First-principles data

Task: estimate the GGA-PBE result for Se_I (site 1 of 3) in CsGeBrI₂ (Pmm2) (Se doping level: 25%) (remark: doubtful).
Answer: total magnetic moment per cell 0.199 μ_B and maximum local spin moment 0.083 μ_B

Task: estimate the GGA-PBEsol result for a neutral Mn-on-Bi antisite in a sheet of MnBi2Te4 (28-atom cell).
Answer: total magnetic moment per cell 24 μ_B and maximum local spin moment 4.054 μ_B